GeSSe, two-dimensional (2D) nanosheet, +1% biaxial strain in its plane
functional: SevenNet-l3i5 (machine-learned potential)
energy relative to the unstrained structure: 2.017 meV per atom
avg. in-plane σ2D (tension > 0): 0.855 N/m